Simulation summary

1. Ru2MoNi (No. 10): LAK (remark: doubtful: it includes the strain energy of another functional's geometry) formation energy 0.26 eV per atom